DFT results

Task: estimate the PBE result for a two-dimensional (2D) nanosheet of InGaTe2.
Answer: mean nearest-neighbour (NN) spacing 2.717 Å, z_max − z_min of the atomic positions 5.324 Å, lattice parameter a 4.240 Å and avg. NN distance at the Te site (3 neighbors) 2.793 Å

Q: What does PBEsol give for a two-dimensional (2D) nanosheet of CdI2 (in-plane ε_xx = ε_yy = +4%)?
A: The mean nearest-neighbour (NN) spacing is 3.011 Å, the z_max − z_min of the atomic positions is 3.257 Å, the smallest first-neighbour distance of cadmium is 3.011 Å and the largest Cd–ligand distance in the first coordination shell is 3.011 Å.

Task: estimate the PBE+D3(BJ) result for BiAs3Se2Te4 [Cm] (in the unit cell of BiSb3Se2Te4) (remark: doubtful: the cells may differ in a second way, such as a distortion that only some of them made, so their differences needn't come from the stated change).
Answer: mean nearest-neighbour (NN) spacing 2.832 Å and avg. NN distance at the As site (6 neighbors) 2.929 Å

Task: estimate the PBEsol result for Hf2ZrTiO8 [P2/m] (+1.5% uniaxial strain along [001], other dimensions held).
Answer: mean nearest-neighbour (NN) spacing 2.036 Å, smallest first-neighbour distance of hafnium 2.065 Å and largest Hf–ligand distance in the first coordination shell 2.098 Å

Q: What does PBEsol give for CoCu3Al8 [C2] (under biaxial strain of +1.5% in the (001) plane, other dimensions fixed)?
A: The mean nearest-neighbour (NN) spacing is 2.469 Å, the smallest first-neighbour distance of aluminum is 2.467 Å and the largest Al–ligand distance in the first coordination shell is 3.211 Å.

Q: What does PBEsol give for ZrO2 [P21/c] (in the unit cell of TiO2)?
A: The mean nearest-neighbour (NN) spacing is 1.973 Å and the avg. NN distance at the Zr site (7 neighbors) is 2.060 Å.

Q: What does PBEsol give for Li2Co3TaO8 [R-3m] (+2% axial strain along [0001] at fixed cross-section)?
A: The mean nearest-neighbour (NN) spacing is 1.917 Å, the smallest first-neighbour distance of oxygen is 1.908 Å and the largest O–ligand distance in the first coordination shell is 2.044 Å.

Task: estimate the PBEsol result for a two-dimensional (2D) nanosheet of Nb2Se3S.
Answer: mean nearest-neighbour (NN) spacing 2.512 Å, z_max − z_min of the atomic positions 3.396 Å, lattice parameter a 3.389 Å, b-axis length 5.879 Å and avg. NN distance at the Nb site (6 neighbors) 2.555 Å